Calculated properties

The (1 1 0) surface of W-Al compound W5Al3 [P4/mmm, no. 123] was studied in DFT-r2SCAN, where its work function equals 4.9 eV.

The (1 0 1) surface of tungsten germanide (WGe2) [I4/mmm, no. 139] was studied in DFT-r2SCAN, where its work function equals 4.9 eV.

The (0 1 0) surface of zirconium sulfide (Zr9S2) [P2_1/c, no. 14] was studied in DFT-PBEsol, where its work function equals 3.5 eV.

Within DFT-r2SCAN, the (10-11) surface of scandium manganese silicide (ScMn6Si6) [P6/mmm, no. 191] is found to have a work function of 4.7 eV.

Within DFT-r2SCAN, a ThSi2-type BaGe2(1 1 2) slab is found to have a work function of 3.2 eV.

Within r2SCAN+rVV10, a NbSi2P4(0001) slab [R3m, no. 160] is found to have a work function of 5.6 eV.

Within DFT-r2SCAN, the (01-12) surface of K-Au-Ga compound KAu5Ga8 [P-3m1, no. 164] is found to have a work function of 4.0 eV.

The (0001) surface of scandium niobium oxide (ScNb3O6) [P6_322, no. 182] was studied in DFT-r2SCAN, where its work function equals 2.5 eV.